Computed values

When TiTaN2 [P-3m1] is calculated with PET-OMat-S (machine-learned potential), the E_f is -1.24 eV per atom.

When SnGeSi4O12 [C2] is calculated with optB88-vdW (remark: doubtful: it includes the strain energy of another functional's geometry), the E_f is -2.52 eV per atom.

When ordered SnS0.5Se1.5 [P2_1/m] is calculated with PBE+D3(BJ), the E_f is -0.40 eV per atom.

We ran GGA-PBE on PdNiSi2 [P4mm] (remark: doubtful: it includes the strain energy of another functional's geometry) and found that its E_f is -0.40 eV per atom.

When Ga4Al3Zn [Cm] is calculated with PET-MAD-S 1.6 (machine-learned potential), the E_f is 0.04 eV per atom.

When AuIn4 [Ccce] is calculated with GGA-PBEsol (remark: doubtful: it includes the strain energy of another functional's geometry), the E_f is -0.10 eV per atom.

We ran optB88-vdW on Hf2TiGeO8 [P2] and found that its E_f is -3.14 eV per atom.

When Ti2NbCN2 [P-3m1] is calculated with GGA-PBE, the E_f is -1.24 eV per atom.